DFT results

Crystal & Case & Functional & Remark & Result \\
\hline
amorphous SiO$_{2}$ surface bearing 4.1 OH groups per nm² & MoO2Cl2 adsorbed on a full inhibitor layer of hexamethyldisilazane (bound by SiMe3(NHSiMe3) + H* → SiC3H9* + SiC3H11N; 2.8 per nm²), 1.45 nm² cell & r²SCAN+rVV10 & one patch of a glass that a learned potential made; the slab has a lower form & d$_{min}$(Mo_molecule–H_inhibitor) 3.13 Å; Mo height of the precursor above the pristine layer's top heavy atom 0.6 Å; net Bader charge on the adsorbed molecule -0.01 e \\
gaseous TaCl5(AsH3) & - & PBE0-D3(BJ) & - & molecular dipole moment 3.45 D; HOMO eigenvalue -8.55 eV; calculated HOMO–LUMO gap 5.24 eV; zero-point vibrational energy (ZPVE) 81.6 kJ mol⁻¹; S°_298 469 J/(mol K); harmonic wavenumber of the strongest infrared band 358 cm⁻¹ \\
mono-H-terminated Si(111), one H per top-layer Si & etch step (*Si)GeI3 + I(g) → *Si• + GeI4(g) (I• breaking the last Ge-Si back bond, from the Ge side), 1.15 nm² cell & HSE06-D3(BJ)//r²SCAN+rVV10 & not checked against measurements; without the halogen atom's spin-orbit coupling & ΔE (separated reactants → separated products) 0.38 eV \\
intermediate complex in the ligand exchange Rh(CH$_{2}$CHCH$_{2}$)(CO)$_{2}$ + BH$_{3}$ → RhH(CO)$_{2}$ + BH$_{2}$CH$_{2}$CHCH$_{2}$ in the gas phase & singlet, with both the old and the new bonds & ωB97X-D3(BJ) & - & d(B–C) for the bond formed by the reaction 1.62 Å; Mayer bond order (MBO) of the B–C bond created during the reaction 1.02 \\
MgHCl⁻(g) → MgH⁻(g) + Cl(g) & - & ωB97M-V//ωB97X-D3(BJ) & not checked against measurements & 0 K dissociation energy 4.52 eV \\
the reaction Ti(CH3NCH2)(N(CH3)2)* → Ti(N(CH3)2)* + CH3NCH2* on Al-terminated Al3Ti(110) & - & rev-vdW-DF2 & this method puts whole depositions too far uphill; the program warned about an electronic state & reaction energy with each species adsorbed separately 1.25 eV \\
gas-phase EI fragmentation pathway NiI(NH$_{2}$) + e⁻ → Ni(NH$_{2}$) + I⁺ + 2e⁻ & - & r²SCAN-D4//ωB97X-D3(BJ) & not checked against measurements; includes a large, rough spin-orbit shift & thermodynamic threshold (T = 0 K) 13.61 eV \\
vacancy of Ba paired with a vacancy of O at the 180° domain wall on (100) in tetragonal BaTiO3 & with a and b clamped to SrTiO3, charge 0, defect at (0, 0, 0) and (-0.5, -0.5, 0) of the non-polar parent's cell, one defect per 65 Å² of wall, wall moving held flat & PBEsol on r²SCAN+rVV10 geometries & not checked against measurements & ΔE‡ for motion of the undefected domain wall, same area of wall 0.307 eV \\
an isolated pair of neutral Co and I atoms & lowest electronic state found, relative to the separate atoms & scalar-relativistic ωB97M-V & not checked against measurements & V(r = 0.7 Å) 667.3 eV; V(r = 0.8 Å) 411.5 eV; V(r = 0.9 Å) 257.1 eV; V(r = 1 Å) 158.5 eV; V(r = 1.1 Å) 99.09 eV; V(r = 1.2 Å) 64.20 eV \\
fluorinated α-Al2O3(0001), with 10.2 F per nm² & reaction Al* + NH3(g) → Al(NH3)* at a top Al atom (originally bonded to 3 F and 3 O), in a rebuilt form of the surface, 1.37 nm² cell & RPBE//r²SCAN+rVV10 & not checked against measurements; a state may be metastable; the starting site has a lower form; the surface has many rebuilt forms, and lower ones may exist & ligand-uptake reaction energy -1.60 eV \\
gaseous Ir(iPr-amd) & name: (N,N'-diisopropylacetamidinato)iridium & ωB97M-V//ωB97X-D3(BJ) & not checked against measurements & ionization energy without geometry relaxation 5.92 eV; ionization energy (adiabatic) 5.83 eV; electron affinity (vertical) 0.18 eV \\
H-decorated N dangling bond at an Si–N–Si site close to the Si$_{3}$N$_{4}$-on-Si(001) interface & 4.2 Å into the amorphous Si3N4 from interface 2 & HISS & one site in one model; shallow levels aren't counted; a lower structure may be missing & q for all E$_{F}$ within the Si band gap 0.00 e \\
the Σ99 (771)[1-10] symmetric tilt grain boundary in diamond-cubic C & - & HSE06 & from thin grains and few k-points, so it can be tenths of an eV off; a lower structure may exist & calculated gap energy E$_{g}$ 4.60 eV; position of the highest occupied level relative to the bulk valence band edge 0.00 eV; lowest empty level relative to the bulk CBM -0.75 eV \\
cubic Sc$_{2}$O$_{3}$ & diffusion of the C$_\text{O}$-V$_\text{O}$ complex, path: the lowest for long-range travel, charge 0 & HSE06 & a rival form or path lies close; not checked against measurements & lowest principal value of the migration dipole tensor, P$_{saddle}$ − ⟨P$_{ground}$⟩ with the ground state averaged over its orientations (positive when it dilates the lattice) 7.5 eV; second-largest eigenvalue of the migration dipole tensor P$_{sad}$ − ⟨P$_{gs}$⟩, ground state averaged over its orientations, positive sign for dilation 13.0 eV; largest eigenvalue of ΔP$_{ij}$ = P$_{ij}$(saddle) − ⟨P$_{ij}$(ground state)⟩ averaged over orientations (positive for lattice expansion) 20.8 eV \\
amorphous Ga-Zn mixed oxide with a molar Ga-to-Zn ratio of 1:5 & O atom (bonded to 1 Ga and 2 Zn; 2.87 Å from the defect) at an O vacancy (charge 0; the missing O was bonded to 1 Ga and 2 Zn; nearest metals Ga at 1.6 Å, Zn at 1.7 Å, Zn at 2.4 Å, Zn at 2.8 Å and Zn at 2.8 Å) & r2SCAN & such values missed their lab check; a learned potential made the glass; the sign means little, as η is near 1 & ¹⁷O QCC (C_Q) -3.48 MHz; asymmetry parameter of the nuclear quadrupole interaction 0.96 \\
amorphous HfO$_{2}$ surface bearing 6.7 OH groups per nm² & CF3COOH adsorbed, 1.19 nm² cell, gas at 10 Pa & transition-state theory on optB88-vdW//r²SCAN+rVV10 & not checked against measurements; one patch of a glass that a learned potential made & log10 θ$_{eq}$ of the intact molecule at 250 °C, neglecting reactions -3.1 \\
ZB Al$_{0.83}$Sc$_{0.17}$N containing 8.33% gallium (cation basis) & stress-free, one quasi-random Al36Sc8Ga4N48 cell & r²SCAN+rVV10 & - & mean Al charge state from Bader partitioning, positive for electron loss 2.49 e; mean Sc charge state from Bader partitioning, positive for electron loss 1.87 e; mean Ga charge state from Bader partitioning, positive for electron loss 1.61 e; mean N charge state from Bader partitioning, positive for electron loss -2.31 e \\
SiO$_{2}$/Si(001) interface at a compressive biaxial strain of 1.5% & O atom (bonded to 3 Si at 1.76 to 1.86 Å; 2.6 Å from the defect's centre; 1.6 Å into the Si from the interface) at interstitial H (charge +1; 0.5 Å into the amorphous SiO2 from the interface) in a stack & r²SCAN ΔSCF on HSE06 geometries & atoms' shifts narrowly missed their lab check; one small model of the interface; includes a wider rearrangement of the stack; a final state kept from drawing electrons into an empty level; includes this model's interface dipole & core-level shift (CLS) of O 1s from its mean binding energy inside the pristine (defect-free) amorphous SiO$_{2}$ 0.57 eV \\
clean a-InGaZnO$_{4}$ slab & surface Zn atom (bonded to 3 O, and to Cl of the adsorbate; 1.5 Å below the adsorbate-free surface's top heavy atom; one of 2 alike) beside reacted HCl (split into Cl (on Zn) and H (on O)), coverage 0.86 per nm² & r²SCAN+rVV10 & one small patch, and a learned potential made the glass; other products may be lower & Zn-O bond length (min) 1.95 Å; largest bonded Zn–O distance 2.05 Å; Zn(surface)-Cl(adsorbate) bond distance 2.31 Å \\
surface reaction SiH$_{4}$_ads + Br_ads → SiH$_{3}$_ads + HBr_ads on Si-terminated C54-TiSi$_{2}$(111) & - & RPBE//rev-vdW-DF2 & not checked against measurements; a pose with a barely broken bond is lower & reaction energy with each species adsorbed separately 0.79 eV \\
wurtzite Al$_{0.75}$Sc$_{0.25}$N carrying Mg on the cation sublattice at 2.08% site occupancy and O on the anion sublattice at 2.08% site occupancy & stress-free, one quasi-random Al35Sc12MgN47O cell & r²SCAN+rVV10 & not checked against measurements & lattice constant a 3.222 Å; lattice parameter c 5.006 Å \\
the third intermediate in the aqueous cleavage of the Si-O bond of Si(OH)3-OSn(OH)3 (a cluster model of a silicate of Sn) by H3PO4 & 3 further explicit waters, etchant at 1 mol/L, associative path; at this point: adduct & ωB97M-V/SMD//B3LYP-D4 & - & Wiberg bond index (WBI) for the Si-O bond to the departing group 0.61; partial charge on the central Si from IAO population analysis 1.89 e; IAO charge on the leaving O -0.85 e \\
sixth transition state in the aqueous cleavage of the Si-N bond of Si(NHSiH3)2(NH2)-NH2 (a cluster model of silicon nitride) by water (helped by H3PO4) & 3 further explicit waters, etchant at 1 mol/L, associative path; at this point: Si-N breaks & B3LYP-D4/C-PCM & - & internuclear distance of the scissile Si–N bond to the leaving group 2.655 Å; abs(ν$_{imag}$) 74 cm⁻¹ \\
the gas-phase dissociative electron attachment e⁻ + C2H5Br → CH3CHBr + H⁻ & parent molecule: bromoethane & ωB97M-V//ωB97X-D3(BJ) & not checked against measurements & thermodynamic threshold (T = 0 K) 3.40 eV \\